First-principles data

| compound | system | method | remark | mean bond length of OH bound to 3 cations (at the face with the lower vacuum level) [Å] | mean Bader charge of OH bound to 3 cations (at the face with the lower vacuum level) [e] | mean bond length of H2O bound to 1 cation (at the face with the lower vacuum level) [Å] | mean Bader charge of H2O bound to 1 cation (at the face with the lower vacuum level) [e] |
|---|---|---|---|---|---|---|---|
| a free-standing (101) film of 3 cation layers cut from tetragonal (P42/nmc) Hf0.5Zr0.5O2 | indexed on a 3.6 × 3.6 × 5.2 Å cell, Hf and Zr in alternate planes, with 4 H2O taken up on each face per 45 Å² cell | r2SCAN+rVV10 | not checked against measurements; it may have no barrier to the lower form; sensitive to the arrangement of H; only metastable | 2.36 | -0.71 | 2.45 | -0.02 |